Computed values

Q: What does r2SCAN+rVV10 give for interstitial F at the coincidence interface of tetragonal MoSi2(110) with two sheets of graphene (most stable interstitial site, one solute atom per 0.71 nm², matched at 4:13 surface cells, rotated by 13.9°, graphene strained by 2.1% and 1.8%) (remark: not checked against measurements; an idealized interface, with no sites tried inside the graphene)?
A: The solute segregation energy from a bulk interstitial position in MoSi2 (negative for binding) is -5.51 eV.

Task: estimate the DFT (r2SCAN) result for interstitial B at the coincidence interface of tetragonal MoSi2(110) with bcc Ta(110) (Γ = 1/1.06 atoms/nm², 3:7 interface supercell, twisted by 24.7°, Ta lattice strained 1.4% and -3.1%) (remark: not checked against measurements; an idealized interface, with no sites tried inside the Ta).
Answer: minimum segregation energy over all sites, referenced to an interstitial site in bulk MoSi2 (negative = attractive) -2.24 eV